formula  symmetry  theory  shortest Mg–S distance [Å]  shortest Y–S distance [Å]
yttrium magnesium sulfide Y2MgS4  Cmc2_1  r2SCAN  2.54  2.70